## Zr$_{2}$Y$_{2}$N$_{3}$ in C2/m
phonons alone in r2SCAN, at 300 K results
mean free path of electrons at 300 K in r2SCAN, with any correction for spin-orbit coupling: 5.7 nm
phonon-limited resistivity at 300 K: 52.63 μΩ cm

## Pb$_{2}$Pt in I4/mcm
the Boltzmann equation for a metal (on r2SCAN's electron-phonon coupling, with PBEsol's spin-orbit correction) results
mean free path of electrons at 300 K in r2SCAN, with any correction for spin-orbit coupling: 2.5 nm
phonon-limited resistivity at 300 K in r2SCAN, with any correction for spin-orbit coupling: 72.14 μΩ cm
resistivity at 300 K of a square wire 8 nm wide in r2SCAN, with any correction for spin-orbit coupling: 77.5 μΩ cm
Drude lifetime of the electrons at 300 K: 3.33 fs
ratio of the highest to the lowest resistivity by direction in r2SCAN, with any correction for spin-orbit coupling: 1.56
phonon-limited resistivity at 300 K along the best direction in r2SCAN, with any correction for spin-orbit coupling: 63.46 μΩ cm

## terbium aluminum silicide (TbAl2Si2) in P-3m1, trigonal
phonons alone in r2SCAN, at 300 K results
mean free path of electrons at 300 K in r2SCAN, with any correction for spin-orbit coupling: 11.7 nm
phonon-limited resistivity at 300 K in r2SCAN, with any correction for spin-orbit coupling: 15.51 μΩ cm

## RhNbSi in Pnma
phonons alone in r2SCAN, at 300 K results
mean free path of electrons at 300 K in r2SCAN, with any correction for spin-orbit coupling: 10.3 nm
phonon-limited resistivity at 300 K in r2SCAN, with any correction for spin-orbit coupling: 51.87 μΩ cm

## Sc$_{2}$LaS$_{4}$ in Cmcm
phonons alone in r2SCAN, at 300 K results
mean free path of electrons at 300 K in r2SCAN, with any correction for spin-orbit coupling: 4.7 nm
phonon-limited resistivity at 300 K in r2SCAN, with any correction for spin-orbit coupling: 81.56 μΩ cm

## IrV$_{2}$C in P6$_{3}$/mmc
the Boltzmann equation for a metal (on r2SCAN's electron-phonon coupling, with PBEsol's spin-orbit correction) results
mean free path of electrons at 300 K in r2SCAN, with any correction for spin-orbit coupling: 5.0 nm
phonon-limited resistivity at 300 K: 22.22 μΩ cm
resistivity at 300 K of a square wire 8 nm wide in r2SCAN, with any correction for spin-orbit coupling: 27.5 μΩ cm
Drude lifetime of the electrons at 300 K in r2SCAN, with any correction for spin-orbit coupling: 10.9 fs
ratio of the highest to the lowest resistivity by direction in r2SCAN, with any correction for spin-orbit coupling: 1.58
phonon-limited resistivity at 300 K along the best direction in r2SCAN, with any correction for spin-orbit coupling: 19.51 μΩ cm

## Sc$_{3}$PS$_{2}$ in Immm
phonons alone in r2SCAN, at 300 K results
mean free path of electrons at 300 K in r2SCAN, with any correction for spin-orbit coupling: 6.9 nm
phonon-limited resistivity at 300 K in r2SCAN, with any correction for spin-orbit coupling: 18.79 μΩ cm

## Ti3Ta2B6 in Cmmm
the Boltzmann equation for a metal (on r2SCAN's electron-phonon coupling, with PBEsol's spin-orbit correction) results
mean free path of electrons at 300 K in r2SCAN, with any correction for spin-orbit coupling: 12.6 nm
phonon-limited resistivity at 300 K in r2SCAN, with any correction for spin-orbit coupling: 12.99 μΩ cm
resistivity at 300 K of a square wire 8 nm wide in r2SCAN, with any correction for spin-orbit coupling: 16.6 μΩ cm
Drude lifetime of the electrons at 300 K in r2SCAN, with any correction for spin-orbit coupling: 20.7 fs
ratio of the highest to the lowest resistivity by direction in r2SCAN, with any correction for spin-orbit coupling: 2.88
phonon-limited resistivity at 300 K along the best direction in r2SCAN, with any correction for spin-orbit coupling: 7.94 μΩ cm